crystal	system	functional	remark	volume [Å³/atom]
D03 AlFe3	-1% biaxial strain in the (111) plane	LDA	doubtful	10.4